DFT results

HSE06 hybrid DFT gives Rb3TmB2O6 [P-3m1, trigonal] (remark: 4f levels left out) a calculated least direct gap of 4.34 eV.

r2SCAN+rVV10 predicts that TaTiSe [P4/nmm, tetragonal] has a bulk modulus of 72 GPa.

r2SCAN+rVV10 predicts that PaNaKCl6 [P-31c, trigonal] has a mean Bader charge (K) of 0.88 e, a mean Bader charge (Na) of 0.88 e, a mean Bader charge (Pa) of 2.51 e and a mean Bader charge (Cl) of -0.71 e.

r2SCAN meta-GGA gives perovskite RuCaO3 a states at the Fermi level per eV per atom of its element (Ca 3d) of 0.032, a states at the Fermi level per eV per atom of its element (Ru 4d) of 1.25 and a states at the Fermi level per eV per atom of its element (O 2p) of 0.17.